HSE06 gives cubic SnO2 in Pa-3, cubic (+2.25% shear deformation between [110] and [001]) a calculated band gap of 2.64 eV. Experimentally, unstrained SnO2 (rutile, P42/mnm) has a band gap of 3.54 eV (298 K, direct).
HSE06 gives L12 TiRh3 (+1.5% axial strain in the [111] direction) a N(E) within ~0.2 eV of E_F of 0.602 states/eV per atom, a mean Fermi speed of 5.562 10⁵ m/s, an energy relative to the unstrained structure of 4.210 meV atom⁻¹ and a stress along the uniaxial loading direction (positive for tension) of 6.503 GPa.
PBE0 predicts that tetragonal CdSiN2 in I-42d, tetragonal (biaxial ε_∥ = -2.25%, (001) plane) has a calculated band gap of 3.80 eV.
r2SCAN+SOC predicts that monoclinic TaAlSeCl4 in C2, monoclinic has a calculated band gap of 0.87 eV.
HSE06 predicts that monoclinic HgIn2Se2Te2 in C2, monoclinic (remark: without LO-TO splitting) has a maximum zone-center phonon frequency (no LO-TO splitting) of 202 cm-1.
SevenNet-l3i5 (machine-learned potential) gives CsAuF6 in R-3 (-2% biaxial strain in the (10-10) plane) an atomic volume of 18.9 Å3/atom.
r2SCAN predicts that triclinic Li2InAlSeS3 in P1, triclinic has a crystallographic density D_x of 3.109 g/cm³, an average nearest-neighbor distance of 2.349 Å, a cell parameter a of 5.683 Å, a length of lattice vector b of 5.741 Å, a cell parameter along the c axis of 6.728 Å and a mean separation ⟨d⟩ between selenium and its 4 closest neighbors of 2.512 Å.
PET-OMAD-S (machine-learned potential) gives CsHF in C2/m (-1.5% uniaxial strain along [100]) an energy relative to the unstrained structure of 0.630 meV atom⁻¹ and a stress along the uniaxial loading direction (positive for tension) of -0.619 GPa.